First-principles data

According to r²SCAN, V6Pd2Au7N3 [P-3m1] (remark: the magnetic order is undecided) has a net magnetic moment of 0.00 μB/atom. At the r²SCAN+rVV10 level, Sn2LiNaBr3Cl3 [R3, #146] shows a net magnetic moment of 0.00 μB/atom. At the r²SCAN level, Na3MgP [P4/nmm] shows a net magnetic moment of 0.00 μB/atom. According to r²SCAN, NiZrGe [P-62m, #189] has a net magnetic moment of 0.00 μB/atom. According to r²SCAN, Po2Te [C2/m, #12] has a net magnetic moment of 0.00 μB/atom. According to r²SCAN, Ti9AlMg2N12 [R3m, #160] has a net magnetic moment of 0.00 μB/atom. According to r²SCANh, ZnLa2BaTe5 [I4/mcm, #140] has a net magnetic moment of 0.00 μB/atom. According to HSE, CuGeSiP3 [Cm, #8] has a net magnetic moment of 0.00 μB/atom. At the HSE06+D3 level, BiHf4N2 [R-3m, #166] (remark: the magnetic order is undecided) shows a net magnetic moment of 0.14 μB/atom. At the HSE level, wolframite-type TaInO4 shows a net magnetic moment of 0.00 μB/atom. According to r²SCAN, Sn3As4 [R-3, #148] has a net magnetic moment of 0.00 μB/atom. At the r²SCAN level, PtIr2 [P-3m1, #164] shows a net magnetic moment of 0.00 μB/atom. According to r²SCAN, VAl2LiN4 [P2/m, #10] has a net magnetic moment of 0.00 μB/atom. At the optB86b-vdW level, RuONCl3 [Cmcm, #63] shows a net magnetic moment of 0.00 μB/atom. At the r²SCAN+rVV10 level, BiTlPt2Ra6 [Amm2, #38] shows a net magnetic moment of 0.00 μB/atom. According to r²SCAN+rVV10, Ta2ZrS6 [P-31m, #162] has a net magnetic moment of 0.00 μB/atom. At the HSE level, Be2Si2C3 [R3m, #160] shows a net magnetic moment of 0.00 μB/atom. According to r²SCAN+rVV10, Li4CuAgSb2 [I-42d] has a net magnetic moment of 0.00 μB/atom. According to r²SCAN+D4, dehydroxylated pyrophyllite (Al2Si4O11) has a net magnetic moment of 0.00 μB/atom. At the r²SCAN level, GeP2 [Pa-3, #205] shows a net magnetic moment of 0.00 μB/atom. According to r²SCAN+rVV10, K2MoO2F4 [Cm] has a net magnetic moment of 0.00 μB/atom. At the r²SCAN+U level, V6Cu5Cs12O24 [P-1, #2] (remark: the magnetic order is undecided) shows a net magnetic moment of 0.02 μB/atom. According to r²SCAN, BiIn4Au2 [R-3m, #166] has a net magnetic moment of 0.00 μB/atom. At the r²SCAN level, Zn5HgSe3S3 [Pmm2, #25] shows a net magnetic moment of 0.00 μB/atom.